r²SCAN run on fcc Rh Σ3(111)[1-10] symmetrical tilt grain boundary with Zr solute, energetically preferred site, 0.75 nm² of boundary area per solute atom finished: smallest Zr-Rh spacing around the Zr solute = 2.71 Å, atoms-in-molecules (AIM) charge of the Zr solute atom = 1.72 e, V_Vor(Zr solute) = 14.2 Å³